We ran r2SCAN+rVV10//rev-vdW-DF2 on the reaction ZrCpCl* → ZrCl* + (Cp)* on Al-terminated D023-ZrAl3(110) (remark: the same calculation in rev-vdW-DF2 missed its lab check; a much lower path may exist; DFT didn't follow the whole path) and found that its activation energy from the adsorbed reactant is 1.88 eV. When the gas-phase protolysis Si(CH3)4 + CH3C(O)OH → Si(CH3)3(OC(CH3)(O)) + CH4 is calculated with r2SCAN-D4//ωB97X-D3(BJ), the 298 K reaction enthalpy is -109.7 kJ mol⁻¹. When As_Cd in zinc-blende cadmium(II) telluride is calculated with r2SCAN+rVV10 with HSE06 band edges + a polaron self-interaction correction (remark: spin-orbit coupling matters here, and is left out), the (+/0) thermodynamic transition level above the valence band edge is 1.10 eV and the (+/0) thermodynamic transition level below the conduction band edge is 0.48 eV. We ran RPBE on r2SCAN geometries on vanadium at the Si position in orthorhombic nickel monosilicide (NiSi) (#62) and found that its atomic magnetic moment of vanadium is 1.55 μ_B. When the reaction Si2H6* → SiH3SiH2* + H* on Si-terminated CoSi2(111) precovered with 1.3 iPr-amd per nm² (1.49 nm² cell, iPr-amd: N,N'-diisopropylacetamidinate) is calculated with RPBE//rev-vdW-DF2 (remark: the reactant is unbound in this method, so this means little), the activation energy from the adsorbed reactant is 1.66 eV. We ran HSE on an oxygen vacancy (V_O) in the vicinity of the β-Ga2O3(-201)/amorphous Al2O3 interface (1.4 Å into the amorphous Al2O3 from interface 1, at a site bonded to 3 Al) (remark: one site in one model; a lower structure may be missing; this method missed its lab check; includes rebonding) and found that its ΔQ (+2/0) is 10.8 amu^½ Å. We ran rev-vdW-DF2 on the reaction Al(Me-amd)(CH3)* → Al(Me-amd)* + CH3* on Al-terminated NiAl(100) (Me-amd: N,N'-dimethylacetamidinate) (remark: this method missed its lab check; the barrier may be too low, as DFT didn't follow the whole path) and found that its activation energy from the adsorbed reactant is 1.02 eV. When Bi_Y in cubic yttrium(III) oxide (on the Y site with 6 O neighbours at a mean 2.28 Å, net spin 1 μB at charge -1 and 0 μB at charge -2, in a metastable form at charge -1) is calculated with DD-r2SCAN + one-dimensional multiphonon theory with HSE06 coupling (remark: one charge is never the lowest (negative U); other routes probably dominate; such values missed their lab check badly, and real capture can be far faster), the σn (direct multiphonon, 300 K, q = -1) is 3.1e-18 cm².